Computed values

wurtzite CoO(0001) with 5.7 bridging OH per nm² (a model of cobalt's native oxide), reaction Ru(EtCp)2 → Ru(EtCp)* + EtCp* (Ru(EtCp)2 = bis(ethylcyclopentadienyl)ruthenium), 1.40 nm² cell, gas at 10 Pa / transition-state theory on HSE06-D3(BJ)//r2SCAN+rVV10 (remark: r2SCAN+rVV10 missed its lab check on sticking probabilities; a lower path may exist; the saddle covers only part of the step; with estimated vibrations) / log10 of the first-order rate constant for reaction of the adsorbed species, in s⁻¹, at 250 °C -11.5
S substituting for Mo at the (112)[1-10] symmetric tilt grain boundary in C11b MoSi2, 4.89 solute atoms per nm² / r2SCAN + Landauer transport (remark: this method missed its lab check on pure metals' clean boundaries; the functionals differ widely on the added resistance; may not be converged; sensitive to the cell, as the crystal has few channels) / additional specific resistance due to the solute 17.2 fΩ m² / area-normalized resistance 32.1 fΩ m² / average probability of electron reflection 80.7 % / G/A (Landauer) 0.02514 ×10¹⁵ S/m²
Si2N2O (space group Cmc21), vacancy of O next to a vacancy of Si, charge 0, spin 1, about C1 symmetry / PBEsol on HSE06 geometries (remark: the ground state is unsure) / spin population summed over all N atoms 1.88 electrons / spin population summed over all O atoms 0.04 electrons / spin population summed over all Si atoms 0.08 electrons
Ni5Al3 (space group Cmmm, orthorhombic), stoichiometric composition, lattice parameter a smaller than b / PBEsol + transition-state theory with r2SCAN vibrations (remark: the same calculation in r2SCAN missed its lab check on diffusion in compounds; a lower path may exist) / diffusion activation energy Q of Al along [010] for net transport, not tracer diffusion, at 300 °C 3.66 eV / log10 D_Al (cm²/s) at 100 °C, ∥ b, net transport, not tracer -49.1 / log10 D_Al (cm²/s) at 300 °C, ∥ b, net transport, not tracer -31.9 / log10 D_Al (cm²/s) at 400 °C, ∥ b, net transport, not tracer -27.1
CH2NH(a) → CH2N(a) + H(a) step on the C49-TiSi2(021) slab terminated by Si (bulk cell with a < c < b) / rev-vdW-DF2 / N–H distance in the transition state, breaking bond 1.35 Å / ν‡ (magnitude of the imaginary frequency, fixed slab) 1266 cm-1 / net adsorbate charge at the transition state from Bader analysis -1.43 e / ZPE(TS) − ZPE(reactant state) -0.18 eV
a-TiO2 with a surface OH coverage of 4.1 per nm², reaction BuPO3H2* → BuPO3H2 at a full inhibitor layer of butylphosphonic acid (bound by BuPO3H2 + OH* → PC4H10O3* + H2O; 3.4 per nm²), 1.46 nm² periodic slab model / transition-state theory on ωB97M-V//r2SCAN+rVV10 (remark: r2SCAN+rVV10 missed its lab check on layers' densities and losses; from a constrained structure, not a true saddle; one patch of a glass that a learned potential made; with estimated vibrations) / Arrhenius Ea,fwd at 250 °C 0.09 eV / log10 of the forward rate coefficient in s⁻¹ at 250 °C 12.6
oxygen vacancy in amorphous In–Ga–Zn–O (In:Ga:Zn = 2:3:1), average of all samples / HSE06 (remark: a learned potential made the glass; not checked against measurements) / migration energy for long-range transport measured from the global-minimum site, charge state +2 1.56 eV
Cl-covered Si(001)-2×1, strained by +3.0% in its plane, reaction SiH4(g) + Cl* → H* + SiH3Cl(g) (exchange with a surface group; the two bonds swap partners) at a surface Si atom, 2.51 nm² cell / HSE06-D3(BJ)//r2SCAN+rVV10 (remark: not checked against measurements) / barrier height referenced to the adsorbed state 1.44 eV / relative energy of the transition state (zero = separated reactants) 1.27 eV / reverse activation barrier measured from the adsorbed final state 1.41 eV / maximum uphill energy along the full pathway through desorption, from any state to any later one 1.44 eV
Ru (space group P63/mmc), in tension along [10-11], other stresses relaxed / PBEsol / tensile Cauchy stress σ at a strain of 1% 5.09 GPa / tensile Cauchy stress σ at a strain of 2.5% 12.2 GPa / tensile Cauchy stress σ at a strain of 5% 21.9 GPa / tensile Cauchy stress σ at a strain of 7.5% 28.5 GPa / tensile Cauchy stress σ at a strain of 8.8% 30.1 GPa / tensile Cauchy stress σ at a strain of 10% 30.7 GPa
bare Ir(111), Ge atom (in GeH3; bonded to 3 H, and to Ir of the surface) of the adsorbed product of the step GeH4 → GeH3* + H*, coverage 0.98 per nm² / r2SCAN ΔSCF on r2SCAN+rVV10 geometries (remark: not checked against measurements; a 3p hole stands in for the 3d one; the product may have lower forms) / ΔBE(Ge 3d5/2) vs. Ge bonded to 4 H in gas-phase GeH4, after adding the work function Φ of the adsorbate-free surface -2.69 eV / initial-state Ge 3d5/2 binding energy shift (vs. Ge bound to 4 H in gaseous GeH4, work function of the adsorbate-free surface added) 0.39 eV / core-hole screening part of ΔEB(Ge 3d5/2) relative to Ge coordinated by 4 H in GeH4(g), with the adsorbate-free work function Φ added -3.08 eV
amorphous phase of In-Ga-Zn-O with 1:3:2 cation stoichiometry, Ga atom (bonded to 4 O; 3.03 Å from the defect) at an O vacancy (charge +2; the missing O was bonded to 2 In and 1 Ga; nearest metals Ga at 2.0 Å, Ga at 2.4 Å, In at 2.4 Å, In at 3.0 Å and Ga at 3.0 Å) / LAK on r2SCAN geometries (remark: such values missed their lab check; a learned potential made the glass; includes a lasting rearrangement of the glass) / ⁷¹Ga C_Q 15.0 MHz
Pt_Ta in a-Ta4N5, averaged over sites / PBEsol on r2SCAN geometries (remark: not checked against measurements; a learned potential made the glass; other atoms move most in some hops; some hops don't start from their lowest state; some hops differ from the host atom's; sites were chosen for an easy hop of the host's atom) / difference in vacancy-mediated diffusion activation energy from Ta self-diffusion, taken as barrier difference less vacancy binding energy 0.17 eV
gas-phase reaction Ti(N(CH3)2)4 + cyclo[NHSiH2NHSiH2] → Ti(cyclo[NSiH2NHSiH2])(N(CH3)2)3 + HN(CH3)2, second reactant: a molecular model of a silazane ring of two Si; surface modeled: silicon nitride / transition-state theory with Eckart tunneling on ωB97M-V//ωB97X-D3(BJ) (remark: not checked against measurements; a structure keeps a stray imaginary mode) / log₁₀[k∞(100 °C)/(cm³ molec⁻¹ s⁻¹)] -20.8 / log₁₀[k∞(200 °C)/(cm³ molec⁻¹ s⁻¹)] -19.8 / log₁₀[k∞(300 °C)/(cm³ molec⁻¹ s⁻¹)] -19.1 / log₁₀[k∞(400 °C)/(cm³ molec⁻¹ s⁻¹)] -18.6
gas-phase DEA channel CH3CF3 + e⁻ → CF3⁻ + CH3, parent molecule: 1,1,1-trifluoroethane / PBE0-D3(BJ)//ωB97X-D3(BJ) (remark: not checked against measurements) / 0 K thermochemical threshold energy 2.72 eV
amorphous phase of In-Ga-Zn-O with 10:1:1 cation stoichiometry, O atom (of a hydroxyl; neighbours In at 2.24 Å (which has 6 O), In at 2.40 Å (6 O), In at 2.44 Å (6 O); H at 0.967 Å; 0.97 Å from the defect) at an O vacancy holding two H (charge +2; as one H on metal and a hydroxyl; the missing O was bonded to 4 In; nearest metals In at 2.1 Å, In at 2.2 Å, In at 2.3 Å, In at 2.3 Å and In at 3.4 Å) / LAK on r2SCAN geometries (remark: such values missed their lab check; a learned potential made the glass) / ¹⁷O C_Q -6.91 MHz / quadrupole asymmetry parameter η 0.69
intermediate in the aqueous cleavage of the Ge-S bond of Ge(OH)3-SGeH3 (a cluster model of sulfur-passivated germanium) by water, 3 further explicit waters, in pure water, associative path; at this point: adduct / ωB97M-V/SMD//B3LYP-D4 / Ge(central)–S(leaving) Wiberg index 0.87 / charge of the central Ge in Knizia's intrinsic atomic orbital scheme 1.49 e / leaving S atom charge (IAO) -0.51 e
gallium zinc oxide (amorphous, 2 Ga per 1 Zn), O atom (bonded to 2 Ga and 2 Zn at 1.86 to 2.11 Å), quenched structure 2, no defects / HSE06 on r2SCAN geometries (remark: such values missed their lab check; a learned potential made the glass) / ¹⁷O C_Q 3.62 MHz
amorphous In-Ga-Zn oxide (In:Ga:Zn = 1:1:4), O atom (bonded to 1 In and 3 Zn; 3.48 Å from the defect) at an O vacancy (charge 0; the missing O was bonded to 4 Zn; nearest metals Zn at 1.5 Å, Zn at 1.8 Å, Zn at 1.9 Å, Zn at 3.2 Å and Zn at 3.3 Å) / r2SCAN (remark: such values missed their lab check; a learned potential made the glass) / ¹⁷O C_Q 3.12 MHz / quadrupole asymmetry parameter η 0.39
gas-phase reaction Nb(NMe2)5 → NbH(NMe2)4 + MeN=CH2 / PBE0-D3(BJ) (remark: not checked against measurements; the saddle lies below the separated products) / enthalpy of activation at 298 K (one step) 156.5 kJ/mol / one-step activation entropy at 298 K and 1 bar 4 J/(mol K)
CoCp(CO)2 adsorbed on hydroxylated rutile SnO2(110), with 4.7 terminal OH and 4.7 bridging OH per nm², 0.78 intact molecules per nm² / r2SCAN+rVV10 (remark: the gap nearly closes, so it's sensitive to the cell and method) / surface deformation energy 0.05 eV / adsorbate contribution to the deformation energy 0.00 eV / adsorbate-slab interaction energy, excluding deformation energies -0.68 eV / nonlocal dispersion component of E_ads -0.42 eV
CH3-functionalized a-SiO2 with 4.1 Si-CH3 sites per nm², O atom (in a molecule with no bond to the surface; bonded to C) of intact adsorbed CF3COOH, surface concentration Γ = 0.69 nm⁻² / HSE06 ΔSCF on r2SCAN+rVV10 geometries (remark: not checked against measurements; one small patch, and a learned potential made the glass) / O 1s core-electron binding energy shift (ΔCEBE) relative to O bound to C in an isolated CF3COOH molecule -1.74 eV
a-HfO2 with a surface OH coverage of 6.7 per nm², reaction O-H* + HfCp(NMe2)3 → O-Hf(C5H5)(NMe2)2* + HNMe2 (HfCp(NMe2)3 = (cyclopentadienyl)tris(dimethylamido)hafnium) at a full inhibitor layer of (dimethylamino)trimethylsilane (bound by SiMe3(NMe2) + H* → SiC3H9* + C2H7N; 2.5 per nm²), 1.19 nm² periodic slab model / ωB97M-V//r2SCAN+rVV10 (remark: not checked against measurements; a surface atom is drawn up, over an unknown barrier; one patch of a glass that a learned potential made; other bonds change too; the separated products may be too high) / reaction energy from the separated reactants to the separated products 0.06 eV
reaction AlClI2(a) → AlI2(a) + Cl(a) on Al-terminated γ-TiAl(110) / harmonic transition-state theory on optB88-vdW//rev-vdW-DF2 (remark: the same calculation in rev-vdW-DF2 missed its lab check on barriers) / log10 of the forward rate coefficient in s⁻¹ at 200 °C 11.1 / log10 of the forward rate coefficient in s⁻¹ at 300 °C 11.4 / log10 of the forward rate coefficient in s⁻¹ at 400 °C 11.6 / log10 of the reverse rate constant in s⁻¹ at 300 °C, per site at unit coverages 11.9 / log10 of the probability of reaction per surface impingement from the gas at 300 °C 0.0
amorphous phase of In-Ga-Zn-O with 3:1:2 cation stoichiometry, O atom (bonded to 1 In and 2 Ga; 2.86 Å from the defect) at an O vacancy holding one H (charge +1; as H on metal; the missing O was bonded to 1 In, 1 Ga and 2 Zn; nearest metals Zn at 2.0 Å, Zn at 2.0 Å, In at 2.5 Å, Ga at 2.9 Å and Ga at 3.2 Å) / r2SCAN (remark: such values missed their lab check; a learned potential made the glass) / ¹⁷O C_Q 4.96 MHz / quadrupole asymmetry parameter η 0.60
CH2C(CH)CH2 on Al/Ir-terminated IrAl(110) / rev-vdW-DF2 / shortest C–Al bond length between adsorbate and surface 1.98 Å / shortest C–Ir bond length between adsorbate and surface 2.18 Å / longest carbon-hydrogen bond length in the adsorbate 1.10 Å / maximum C–C bond distance in the adsorbate 1.48 Å
an SnS-type monolayer of SnTe, at +1% biaxial strain, relaxed from a polar start / PBEsol (remark: not checked against measurements; it has no polar well) / armchair-direction cell parameter 4.518 Å / lattice period along the zigzag axis 4.518 Å / thickness t between the top and bottom planes of atoms 3.12 Å / polar displacement of the metal atoms along the armchair direction 0.060 Å / in-plane 2D stress along armchair (negative if compressive) 0.67 N/m / σ_2D along the zigzag direction (tensile > 0) 0.70 N/m
gallium(III) arsenide, Ni interstitial (Ni_i), N_defect = 1E+20 cm-3, zero defect charge / PBEsol (partly with r2SCAN force constants) + T-matrix and Boltzmann transport (remark: the same calculation in r2SCAN missed its lab check; rough, as an atom is too loosely held to be harmonic) / phononic thermal conductivity kph at 200 K 31.7 W m⁻¹ K⁻¹ / phononic thermal conductivity kph at 400 K 17.2 W m⁻¹ K⁻¹ / phononic thermal conductivity kph at 600 K 11.8 W m⁻¹ K⁻¹
CCHCHCCHCC on Rh(211) / optB88-vdW//rev-vdW-DF2 (remark: the same calculation in rev-vdW-DF2 missed its lab check) / E_f (vs. CH4(g), H2(g)) 7.39 eV
MoH2Cp2 adsorbed on Mo(321) / detailed balance with unit sticking on optB88-vdW//rev-vdW-DF2 (remark: the same calculation in rev-vdW-DF2 missed its lab check on binding energies) / log₁₀ of the desorption rate coefficient in s⁻¹ at 200 °C -29.7 / log₁₀ of the desorption rate coefficient in s⁻¹ at 300 °C -21.5 / log₁₀ of the desorption rate coefficient in s⁻¹ at 400 °C -15.8
gas-phase reaction RhF3 + NH3 → RhF2(NH2) + HF / CCSD(T)//PBE0-D3(BJ) (remark: not checked against measurements; a ground state's spin is unsure; the program warned about an electronic state; a large T1 diagnostic) / reaction enthalpy change, ΔH_rxn (298 K) -118.9 kJ/mol
an O vacancy near the interface of amorphous HfO2 on monolayer WSe2, 2.0 Å into the amorphous HfO2 from interface 1, total charge +1, reaction: H in the O vacancy → the vacancy + H on a nearby anion / HISS + transition-state theory with a kT/h prefactor (remark: one path at one site in one model; not checked against measurements) / order of magnitude, log10(k/s⁻¹), of the forward rate with zero-point vibrational energy correction at 125 °C -23.3 / order of magnitude, log10(k/s⁻¹), of the forward rate with zero-point vibrational energy correction at 400 °C -8.3 / log10 of the ZPE-corrected reverse rate constant in s⁻¹ at 125 °C 7.6 / log10 of the ZPE-corrected reverse rate constant in s⁻¹ at 400 °C 10.0
2H-tungsten disulphide (space group P63/mmc, hexagonal), Cu-for-W substitution (Cu_W) / DD-RSH-CAM (remark: a lower state may be missing; this method missed its lab check) / lowest thermodynamically stable charge state -2 e